rock-salt magnesium monoxide, Ga–vacancy defect pair (Ga_{Mg}–Vac_{O}), in its lowest form at each charge; HSE06 (remark: the supercell may bias an open shell's anisotropy; not checked against measurements); (dE_f/dε_∥)_min over orientations, (001) biaxial strain, tension positive, q = 0: -138 meV/%; (dE_f/dε_∥)_max over orientations, (001) biaxial strain, tension positive, q = 0: -82 meV/%; minimum ∂E_form/∂ε over orientations, uniaxial tension along [110] with lateral relaxation, charge state 0: -66 meV/%; dE_f/dε for uniaxial stress ∥ [110] (ε > 0 in tension, q = 0, max. over orientations): -39 meV/%
ferroelectric orthorhombic hafnium(IV) oxide, F–Zr defect pair (F_{O}–Zr_{Hf}), in its lowest form at each charge; HSE06 (remark: the supercell may bias an open shell's anisotropy; not checked against measurements); rate of change of formation energy with (001) in-plane biaxial tensile strain at charge 0: -43 meV/%; strain coefficient of the formation energy for uniaxial stress along [100], tension positive, charge state q = 0: 3 meV/%